HBr-covered hexagonal La$_{2}$O$_{3}$(0001) (7.5 HBr per nm², starting from the bare surface), removal of one surface atom as LaBr3(g), surface unit cell of 1.20 nm² by HSE06//r²SCAN+rVV10 (remark: not checked against measurements; a rebuilt layer, which a real surface needn't reach; an upper bound) -> lowest-energy removal cost among the sites examined, any ligands taken off the surface 5.48 eV
the reaction Al(CH3)3I* → Al(CH3)3* + I* on Al-terminated Al3Ta(110) precovered with 8.6 C per nm², 1.4 nm² cell by rev-vdW-DF2 (remark: this method missed its lab check on clean surfaces' barriers; the surface itself rearranges; the layer rearranges into a lower form than its reference; an adsorbate has partly split; the layer has a lower arrangement that the search missed; counts from the reactant's rearranged layer; may include a further rebuilding of the surface; the saddle is mainly another motion than the bond's breaking) -> barrier height from the adsorbed reactant to the transition state 0.17 eV
amorphous oxide of In and Ga in the atomic ratio 3:1, O atom (bonded to 3 In at 2.07 to 2.14 Å) (the higher in coupling of 2 such), non-defective cell, melt-quench realization 5 by LAK on r²SCAN geometries (remark: such values missed their lab check; a learned potential made the glass) -> C_Q(¹⁷O) 5.84 MHz
α-quartz SiO2 (P3221), Zr on Si's site next to a vacancy of Si, net spin 0 μB at charge 0 and 1 μB at charge -1 by HISS (remark: a lower electronic state was found; such values missed their lab check) -> vertical PL energy, conduction band electron captured by the defect at q = 0 0.24 eV, vertical optical transition energy for hole ionization at q = 0 8.73 eV
extra Fe atom in organosilicate low-k glass (SiCOH) with one methyl group bonded to each Si, q = -1, E$_{F}$ = E$_{g}$/2 above the VBM, average of the lowest-energy sites of all cells by DD-PBE0 on r²SCAN geometries (remark: not checked against measurements; the glass is a bond-switching model) -> insertion energy relative to an isolated Fe atom 2.46 eV
α-Al$_{2}$O$_{3}$(0001) after fluorination, with 15.3 bridging F per nm², recoil ejection of O from the surface, O atom held by 4 O-Al bonds to the surface, 2.07 Å below the outermost atom, recoil direction 50° from the outward normal with random open azimuth, 1.37 nm² cell, 0 K by RPBE on r²SCAN geometries (remark: not checked against measurements) -> E$_{removal}$ (neutral O to infinite separation, unrelaxed) 9.33 eV
hexagonal gallium mononitride, Sc–Fe defect pair (ScGa–FeGa), charge 0, spin 5/2, about C1 symmetry, nucleus: Fe with 4 N at 1.94 to 1.97 Å, part of the defect and with the most spin by PBEsol on HSE06 geometries (remark: transition-metal guests' couplings missed their lab check; the orbital term is left out, and may be large) -> isotropic component of the ⁵⁷Fe A tensor -11.3 MHz, axial component T of the ⁵⁷Fe hyperfine tensor (A∥ = a$_{iso}$ + 2T) 0.15 MHz
(100) surface of TiN, initially bare, with 8.4 oxygen atoms added per square nanometer, recoil ejection of TiO from the surface, one trajectory at a recoil energy of 13.85 eV, collective outward-normal kick to TiO including bridging ligands, 5 Ti-N and 1 O-Ti surface bonds, Ti 1.80 Å below the highest atom, 0.71 nm² cell, 0 K by r²SCAN molecular dynamics -> height gain of the TiO after 8.37 fs 0.53 Å, height gain of the TiO after 17.6 fs 1.05 Å, height gain of the TiO after 28.06 fs 1.56 Å, height gain of the TiO after 39.82 fs 2.05 Å, height gain of the TiO after 52.42 fs 2.51 Å, height gain of the TiO after 67.57 fs 3.02 Å